DFT results

the reaction CH3C(CH)OH* → CH3C(CH)O* + H* on Cu(111)
functional: r²SCAN+rVV10//rev-vdW-DF2
remark: the same calculation in rev-vdW-DF2 missed its lab check
activation barrier from the adsorbed reactant: 0.76 eV

the reaction Ir(EtCp)(chd)* → Ir(cyclo[C(CHCH3)CHCHCHCH])(chd)* + H* on Ir(211), chd: 1,3-cyclohexadiene
functional: optB88-vdW//rev-vdW-DF2
remark: the same calculation in rev-vdW-DF2 missed its lab check; the saddle is mainly another motion than the bond's breaking
activation barrier from the adsorbed reactant: 0.37 eV
energy of the transition state relative to the gas-phase reactant: -4.47 eV

the reaction SiH3CH3* → CH3* + SiH3* on Si-terminated IrSi(011) (axes b < a < c) precovered with 3.2 (Cp) per nm², 1.57 nm² cell
functional: RPBE//rev-vdW-DF2
remark: only an estimate, as no saddle converged; the reactant is unbound in this method, so this means little
activation barrier from the adsorbed reactant: 3.21 eV

surface decomposition of Mo(OH)Cl4* to MoOCl4* + H* on the Si termination of Mo3Si(110)
functional: rev-vdW-DF2
remark: this method missed its lab check
activation barrier from the adsorbed reactant: 1.00 eV

CH3C(C)CC(CH)CH3* dissociation into CH3C(C)CCCH3* and CH* on Ru(10-11)
functional: rev-vdW-DF2
remark: this method missed its lab check
activation barrier from the adsorbed reactant: 0.62 eV

CHNH2* dissociation into NH2* and CH* on Co(0001)
functional: RPBE//rev-vdW-DF2
activation barrier from the adsorbed reactant: 0.77 eV

CH3CCHC(CH3)O(a) → CH3CCHCCH3(a) + O(a) on IrAl(110)-Al/Ir
functional: r²SCAN+rVV10//rev-vdW-DF2
remark: the same calculation in rev-vdW-DF2 missed its lab check
activation barrier from the adsorbed reactant: 0.54 eV

CHCC* dissociation to CH* + C2* on Si-terminated MoSi2(112) (tetragonal phase)
functional: RPBE//rev-vdW-DF2
remark: the surface itself rearranges; a much lower path may exist
activation barrier from the adsorbed reactant: 2.35 eV

the reaction Al(N(CH3)3)* → Al* + N(CH3)3* on Mo(110)
functional: RPBE//rev-vdW-DF2
activation barrier from the adsorbed reactant: 1.05 eV

reaction Mo(N(CH3)2)4(NH2)* → Mo(HN(CH3)2)(N(CH3)2)3(NH)* on Mo/N-terminated β-Mo2N(001)
functional: rev-vdW-DF2
remark: this method missed its lab check
activation barrier from the adsorbed reactant: 1.19 eV

surface reaction cyclo[CCHCHCCHCH](a) → CHCHCCHCHC(a) on the W(110) facet
functional: rev-vdW-DF2
remark: this method missed its lab check
activation barrier from the adsorbed reactant: 0.71 eV

Rh(C2H5)(PF3)2* dissociation into Rh(PF3)2* and C2H5* on Rh(111)
functional: optB88-vdW//rev-vdW-DF2
remark: the same calculation in rev-vdW-DF2 missed its lab check
activation barrier from the adsorbed reactant: 0.50 eV

SiCl3I(a) → SiCl2I(a) + Cl(a) on NiSi(111)-Ni/Si
functional: r²SCAN+rVV10//rev-vdW-DF2
remark: the same calculation in rev-vdW-DF2 missed its lab check
activation barrier from the adsorbed reactant: 0.88 eV
energy of the transition state relative to the gas-phase reactant: 0.27 eV

reaction AlH3(N(CH3)3)* → AlH2(N(CH3)3)* + H* on Al-terminated γ-TiAl(110)
functional: optB88-vdW//rev-vdW-DF2
remark: the same calculation in rev-vdW-DF2 missed its lab check
activation barrier from the adsorbed reactant: 0.28 eV
energy of the transition state relative to the gas-phase reactant: -1.55 eV

the reaction C2* → 2 C* on Si-terminated NiSi2(111)
functional: r²SCAN+rVV10//rev-vdW-DF2
remark: the same calculation in rev-vdW-DF2 missed its lab check; the surface itself rearranges; a much lower path may exist
activation barrier from the adsorbed reactant: 3.36 eV

N2(ads) → 2 N(ads) on mixed-terminated (Co/Si) CoSi2(110)
functional: optB88-vdW//rev-vdW-DF2
remark: the same calculation in rev-vdW-DF2 missed its lab check; a much lower path may exist
activation barrier from the adsorbed reactant: 1.82 eV
energy of the transition state relative to the gas-phase reactant: 1.14 eV

Ti(NH2)* ⟶ Ti* + NH2* dissociation on the mixed N/Ti-terminated (100) facet of TiN
functional: RPBE//rev-vdW-DF2
activation barrier from the adsorbed reactant: 1.62 eV

*WI3 → *WI2 + *I on t-WSi2(112) (tetragonal phase, Si-terminated)
functional: RPBE//rev-vdW-DF2
activation barrier from the adsorbed reactant: 0.00 eV

surface decomposition of CO2* to CO* + O* on the Si termination of NbSi2(10-12)
functional: r²SCAN+rVV10//rev-vdW-DF2
remark: the same calculation in rev-vdW-DF2 missed its lab check; the surface itself rearranges
activation barrier from the adsorbed reactant: 0.15 eV

the reaction RuCl(CO)3* → Ru(CO)3* + Cl* on Al-terminated RuAl(100)
functional: RPBE//rev-vdW-DF2
remark: the top lies below the separated reactants or products
activation barrier from the adsorbed reactant: -0.19 eV

CHCCHCHC* dissociation into CCHCHC* and CH* on Ni(111)
functional: rev-vdW-DF2
remark: this method missed its lab check
activation barrier from the adsorbed reactant: 1.11 eV

cyclo[CH(SiI3)CHCHCHCH]* → cyclo[CH(SiI2)CHCHCHCH]* + I* on δ-Ni2Si(100) with Ni termination, lattice axes ordered b < a < c
functional: RPBE//rev-vdW-DF2
activation barrier from the adsorbed reactant: 0.10 eV
energy of the transition state relative to the gas-phase reactant: -0.53 eV

H–P bond scission of PH* to H* + P* over the Al/Co termination of CoAl(110)
functional: RPBE//rev-vdW-DF2
remark: the saddle is mainly another motion than the bond's breaking
activation barrier from the adsorbed reactant: 0.39 eV

surface decomposition of SiH2N(CH3)2* to SiHN(CH3)2* + H* on the Si termination of TaSi2(10-12)
functional: optB88-vdW//rev-vdW-DF2
remark: the same calculation in rev-vdW-DF2 missed its lab check
activation barrier from the adsorbed reactant: 0.55 eV

reaction Cu(Cp)* → Cu(cyclo[CCHCHCHCH])* + H* on Al-terminated θ-CuAl2(001)
functional: optB88-vdW//rev-vdW-DF2
remark: the same calculation in rev-vdW-DF2 missed its lab check
activation barrier from the adsorbed reactant: 1.41 eV

reaction Ta((CH3)3CN)(NH2)* → Ta((CH3)3CN)* + NH2* on N-terminated ε-TaN(10-11)
functional: r²SCAN+rVV10//rev-vdW-DF2
remark: the same calculation in rev-vdW-DF2 missed its lab check
activation barrier from the adsorbed reactant: 1.08 eV

decomposition of adsorbed Al(N(CH3)2)F2 to surface-bound Al(N(CH3)2)F and one F adatom on the Al-terminated (110) surface of Al3Ti
functional: optB88-vdW//rev-vdW-DF2
remark: the same calculation in rev-vdW-DF2 missed its lab check
activation barrier from the adsorbed reactant: 0.64 eV
energy of the transition state relative to the gas-phase reactant: -1.88 eV

SiI2* -> SiI* + I* on RhSi(011) with the MnP structure, Si-terminated, in the b < a < c setting
functional: RPBE//rev-vdW-DF2
activation barrier from the adsorbed reactant: 0.17 eV
energy of the transition state relative to the gas-phase reactant: -1.77 eV

COOH(ads) → CO(ads) + OH(ads) on mixed-terminated (Al/Sc) Al3Sc(111)
functional: optB88-vdW//rev-vdW-DF2
remark: the same calculation in rev-vdW-DF2 missed its lab check
activation barrier from the adsorbed reactant: 0.47 eV